DFT results

Q: What does DLPNO-CCSD(T)/CBS//B3LYP-D4 plus ωB97M-V/SMD solvation give for the aqueous cleavage of the Ge-O bond of GeH3-OH by H2O2 (keeping its O-O bond) (explicit solvation by 3 further H2O, 1 mol dm⁻³ etchant, by an associative mechanism) (remark: this method missed its lab check)?
A: The Gibbs energy of the reactant complex relative to the separated reactants (25 °C) is 23.8 kJ/mol, the Gibbs energy of the first transition state relative to the separated reactants (Ge-O forms and 4 H transfers, 25 °C) is 110.8 kJ/mol, the Gibbs energy of the intermediate relative to the separated reactants (adduct, 25 °C) is 35.0 kJ/mol and the Gibbs energy of the product complex relative to the separated reactants (25 °C) is 25.9 kJ/mol.

Q: What does ωB97M-V/SMD//B3LYP-D4 give for acid hydrolysis of the Al–As bond in the AlAs cluster model AlCl₂(H₂O)-AsH₂ by aqueous H₃O⁺ (hydrolysis reaction, 3 additional explicit waters, etchant concentration 1 mol/L) (remark: this method missed its lab check; includes the metal's uptake of water; the metal may hold too few waters)?
A: The Gibbs energy of the reactant complex relative to the separated reactants (25 °C) is 22.6 kJ/mol, the Gibbs energy of the first transition state relative to the separated reactants (H transfer, 25 °C) is 45.3 kJ/mol, the Gibbs energy of the intermediate relative to the separated reactants (with the bond whole and no new group other than water on the metal, 25 °C) is -61.0 kJ/mol and the Gibbs energy of the product complex relative to the separated reactants (25 °C) is -75.4 kJ/mol.

Task: estimate the PBE0-D3(BJ)/SMD//B3LYP-D4 result for aqueous-phase Si–O bond scission in the SiO₂ cluster model Si(OH)F₂-OSiH₃ by HF in the presence of HCl (associative reaction path, 1 M etchant as a preformed complex, 3 added explicit waters) (remark: this method missed its lab check).
Answer: Gibbs energy of the reactant complex relative to the separated reactants (25 °C) 20.5 kJ/mol, Gibbs energy of the first transition state relative to the separated reactants (Si-F forms and H transfer, 25 °C) 51.3 kJ/mol, Gibbs energy of the intermediate relative to the separated reactants (adduct, 25 °C) 30.6 kJ/mol, Gibbs energy of the second transition state relative to the separated reactants (Si-O breaks and H transfer, 25 °C) 46.6 kJ/mol and Gibbs energy of the product complex relative to the separated reactants (25 °C) 19.1 kJ/mol

Task: estimate the DLPNO-CCSD(T)/CBS//B3LYP-D4 plus ωB97M-V/SMD solvation result for Si–H bond cleavage in the silicon cluster model SiH(SiH₃)₂-H by OH⁻ in aqueous solution (explicit solvation by 3 further H2O, 1 mol dm⁻³ etchant, by an associative mechanism) (remark: this method missed its lab check).
Answer: Gibbs energy of the reactant complex relative to the separated reactants (25 °C) 32.3 kJ/mol, Gibbs energy of the first transition state relative to the separated reactants (Si-O forms, 25 °C) 51.9 kJ/mol, Gibbs energy of the first intermediate relative to the separated reactants (adduct, 25 °C) 40.9 kJ/mol, Gibbs energy of the second transition state relative to the separated reactants (Si-H breaks, 25 °C) 76.2 kJ/mol, Gibbs energy of the second intermediate relative to the separated reactants (with the bond broken and a new group on the center, 25 °C) 67.5 kJ/mol and Gibbs energy of the product complex relative to the separated reactants (25 °C) -60.4 kJ/mol

Q: What does PBE0-D3(BJ)/SMD//B3LYP-D4 give for the aqueous cleavage of the Si-F bond of Si(OSiH3)2(OH)-F (a cluster model of fluorinated SiO2) by OH⁻ (explicit solvation by 3 further H2O, 1 mol dm⁻³ etchant, by an associative mechanism) (remark: this method missed its lab check)?
A: The Gibbs energy of the reactant complex relative to the separated reactants (25 °C) is -28.6 kJ/mol, the Gibbs energy of the first transition state relative to the separated reactants (Si-O forms and 2 H transfers, 25 °C) is 36.1 kJ/mol, the Gibbs energy of the intermediate relative to the separated reactants (adduct, 25 °C) is -16.7 kJ/mol, the Gibbs energy of the second transition state relative to the separated reactants (Si-F breaks, 25 °C) is -4.4 kJ/mol and the Gibbs energy of the product complex relative to the separated reactants (25 °C) is -34.8 kJ/mol.

Task: estimate the DLPNO-CCSD(T)/CBS//B3LYP-D4 plus ωB97M-V/SMD solvation result for neutral hydrolysis of the Si–C bond of the SiC or SiCO model cluster Si(CH₂SiH₃)(OH)₂-CH₂SiH₃ in water (+3 explicit H2O, pure H2O, direct, no adduct) (remark: this method missed its lab check).
Answer: Gibbs energy of the reactant complex relative to the separated reactants (25 °C) 12.8 kJ/mol, Gibbs energy of the transition state relative to the separated reactants (Si-O forms, Si-C breaks and 4 H transfers, 25 °C) 199.4 kJ/mol and Gibbs energy of the product complex relative to the separated reactants (25 °C) -66.5 kJ/mol

Task: estimate the ωB97M-V/C-PCM//B3LYP-D4 result for the aqueous cleavage of the Si-N bond of Si(OH)2-NH in the ring Si(OH)2NH(SiH2NH)2 (a cluster model of silicon nitride) by H3PO4 (3 further explicit waters, etchant at 1 mol/L, associative path) (remark: this method missed its lab check).
Answer: Gibbs energy of the reactant complex relative to the separated reactants (25 °C) 9.1 kJ/mol, Gibbs energy of the first transition state relative to the separated reactants (Si-O forms, 25 °C) 31.9 kJ/mol, Gibbs energy of the first intermediate relative to the separated reactants (adduct, 25 °C) 11.1 kJ/mol, Gibbs energy of the second intermediate relative to the separated reactants (adduct, 25 °C) 9.5 kJ/mol, Gibbs energy of the second transition state relative to the separated reactants (H transfer, 25 °C) 15.5 kJ/mol and Gibbs energy of the third intermediate relative to the separated reactants (adduct, 25 °C) 13.0 kJ/mol

Task: estimate the ωB97M-V/SMD//B3LYP-D4 result for the aqueous cleavage of the Si-O bond of Si(OH)2-O in the ring Si(OH)2O(Si(OH)2O)2 (a cluster model of strained SiO2) by acid hydrolysis with H3O⁺ (explicit solvation by 3 further H2O, 1 mol dm⁻³ etchant, by an associative mechanism) (remark: this method missed its lab check; probably too high, as the hydronium must stay beside the bond).
Answer: Gibbs energy of the reactant complex relative to the separated reactants (25 °C) 24.9 kJ/mol, Gibbs energy of the first transition state relative to the separated reactants (Si-O forms, 25 °C) 73.0 kJ/mol, Gibbs energy of the first intermediate relative to the separated reactants (adduct, 25 °C) 63.6 kJ/mol, Gibbs energy of the second transition state relative to the separated reactants (H transfer, 25 °C) 85.0 kJ/mol, Gibbs energy of the second intermediate relative to the separated reactants (adduct, 25 °C) 84.4 kJ/mol and Gibbs energy of the third transition state relative to the separated reactants (Si-O breaks and H transfer, 25 °C) 88.4 kJ/mol

Task: estimate the r2SCAN-D4/SMD//B3LYP-D4 result for the aqueous cleavage of the Si-Si bond of SiH-Si under the dimer of a nine-atom cage cut from Si(100) and capped with H (a cluster model of silicon) by F⁻ (1 M etchant, +3 explicit H2O, direct reaction, no adduct formed) (remark: this method missed its lab check).
Answer: Gibbs energy of the reactant complex relative to the separated reactants (25 °C) 30.7 kJ/mol, Gibbs energy of the first transition state relative to the separated reactants (Si-F forms and Si-Si breaks, 25 °C) 101.9 kJ/mol, Gibbs energy of the intermediate relative to the separated reactants (with the bond broken and a new group on the center, 25 °C) 88.2 kJ/mol, Gibbs energy of the second transition state relative to the separated reactants (H transfer, 25 °C) 106.0 kJ/mol and Gibbs energy of the product complex relative to the separated reactants (25 °C) -16.4 kJ/mol

Task: estimate the LC-ωPBE-D3(BJ)/SMD//B3LYP-D4 result for the aqueous cleavage of the Si-N bond of Si(SiH3)(NH2)2-NHSiH3 (a cluster model of silicon-rich nitride) by H3PO4 (explicit solvation by 3 further H2O, 1 mol dm⁻³ etchant, by an associative mechanism) (remark: this method missed its lab check).
Answer: Gibbs energy of the reactant complex relative to the separated reactants (25 °C) -8.8 kJ/mol, Gibbs energy of the first intermediate relative to the separated reactants (adduct, 25 °C) -67.2 kJ/mol, Gibbs energy of the second transition state relative to the separated reactants (2 H transfers, 25 °C) -29.7 kJ/mol, Gibbs energy of the second intermediate relative to the separated reactants (adduct, 25 °C) -41.1 kJ/mol, Gibbs energy of the third transition state relative to the separated reactants (3 H transfers, 25 °C) -5.8 kJ/mol and Gibbs energy of the third intermediate relative to the separated reactants (adduct, 25 °C) -45.4 kJ/mol

Q: What does LC-ωPBE-D3(BJ)/SMD//B3LYP-D4 give for the cleavage of the Ta–O bond by aqueous H₂PO₄⁻ in the TaO(OH)₂-OTaO(OH)₂ cluster model of Ta₂O₅ (3 extra explicit H2O, [etchant] = 1 M, incoming ligand coordinates to the metal first) (remark: this method missed its lab check; includes the metal's uptake of water; the metal may hold too few waters; forms with a further bridge, which can be much lower, were left out)?
A: The Gibbs energy of the reactant complex relative to the separated reactants (25 °C) is -54.1 kJ/mol, the Gibbs energy of the first transition state relative to the separated reactants (Ta-O forms, 25 °C) is -38.6 kJ/mol, the Gibbs energy of the first intermediate relative to the separated reactants (with the bond whole and a new group other than water on the metal, 25 °C) is -101.0 kJ/mol, the Gibbs energy of the second transition state relative to the separated reactants (H transfer, 25 °C) is -68.9 kJ/mol, the Gibbs energy of the second intermediate relative to the separated reactants (with the bond whole and a new group other than water on the metal, 25 °C) is -76.8 kJ/mol and the Gibbs energy of the product complex relative to the separated reactants (25 °C) is -45.4 kJ/mol.

Task: estimate the ωB97M-V/SMD//B3LYP-D4 result for hydrolysis of the Si–N bond in the SiBN cluster model Si(OH)₃-NHBH₂ by H2O in aqueous solution (associative reaction in pure water with 3 more waters included explicitly) (remark: this method missed its lab check).
Answer: Gibbs energy of the reactant complex relative to the separated reactants (25 °C) 13.1 kJ/mol, Gibbs energy of the intermediate relative to the separated reactants (adduct, 25 °C) 96.2 kJ/mol, Gibbs energy of the second transition state relative to the separated reactants (Si-N breaks and H transfer, 25 °C) 111.9 kJ/mol and Gibbs energy of the product complex relative to the separated reactants (25 °C) -29.8 kJ/mol